First-principles data

PBE+D3(BJ) run on RbCl in R-3m, No. 166, +1% biaxial strain in the (111) plane finished: calculated largest spacing between adjacent energy levels near the Fermi level = 4.695 eV, calculated electronic gap between occupied and empty levels = 4.695 eV [lab value: unstrained RbCl (Fm-3m): band gap = 8.3 eV]
r²SCAN+D3(BJ)-ATM run on SnGe2O6 in C2, No. 5, bismuth-on-tin substitution, 1 out of 4 finished: substitution energy E_sub = 2.59 eV